Computed values

According to DFT-r2SCAN, the (100) facet of ZnNdAsO (P4/nmm) (ZnNdAsO-terminated, with ZnNdAsO beneath) (remark: 4f levels left out) has a direction-averaged surface stress (tensile positive) of 0.2 N/m. At the DFT-HSE06 level, a defect pair of a vacancy on the oxygen sublattice and lithium substituting for gallium in monoclinic Ga2O3 shows a metastable (−2/−1) level relative to the valence band maximum of 2.89 eV and a metastable (−2/−1) level's depth below the conduction band minimum of 1.30 eV.